Computed values

compound & system & method & remark & shortest distance from the molecule's Ga to an inhibitor's S [Å] & height of the precursor's Ga above the undisturbed layer's top heavy atom [Å] & net Bader charge of the adsorbed molecule [e] \\
\hline
amorphous HfO$_{2}$ film surface with an areal OH density of 6.7/nm² & trimethylgallium adsorbed on a full inhibitor layer of butanethiol (bound by BuSH + OH* → C4H9S* + H2O; 3.3 per nm²), 1.19 nm² cell & r2SCAN+rVV10 & one patch of a glass that a learned potential made & 2.52 & -1.4 & -0.11 \\